- ZnAlAsS (space group R3m), (11-20) surface, 5.9 Å film: DFT (LDA) (remark: doubtful: it includes the strain energy of another functional's geometry) surface energy 0.84 J/m2
- ordered Mg0.5Zn0.5O (space group Pna2_1), (100) surface, 11.3 Å film: DFT-PBEsol surface energy 1.21 J/m2
- YAgSSe (space group R-3m), (10-11) surface, 11.2 Å film: HISS (remark: doubtful: it includes the strain energy of another functional's geometry) surface energy 0.86 J/m2
- GeSiC (space group I4_1md), (110) surface, 3.6 Å film: r2SCAN+SOC (remark: doubtful: it includes the strain energy of another functional's geometry) surface energy 1.41 J/m2
- Ti2Ru3Ga (space group P-3m1), (10-10) surface, 11.1 Å film: MS-B86bl (remark: doubtful: it includes the strain energy of another functional's geometry) surface energy 2.73 J/m2
- Ba2SnBi2 (space group Immm), (001) surface, 15.3 Å film: HISS (remark: doubtful: it includes the strain energy of another functional's geometry) surface energy 0.69 J/m2
- Ba2MgB2S6 (space group C2/m), (100) surface, 14.9 Å film: DFT-r2SCAN surface energy 0.48 J/m2
- YScGe2 (space group Pmc2_1), (010) surface, 11.1 Å film: r2SCAN+D3(BJ)-ATM surface energy 1.71 J/m2
- Ca2AsI (space group R-3m), (11-20) surface, 10.8 Å film: DFT-HSE06 surface energy 0.70 J/m2
- AuCu5Sn6 (space group R-3), (11-20) surface, 3.6 Å film: vdW-DF-cx (remark: doubtful: it includes the strain energy of another functional's geometry) surface energy 1.01 J/m2
- CsNa2Bi (space group P-3m1), (10-10) surface, 9.7 Å film: DFT (LDA) (remark: doubtful: it includes the strain energy of another functional's geometry) surface energy 0.35 J/m2
- Zr2Ti4MoN7 (space group C2/m), (100) surface, 9.6 Å film: DFT-HSE06 (remark: doubtful: it includes the strain energy of another functional's geometry) surface energy 2.13 J/m2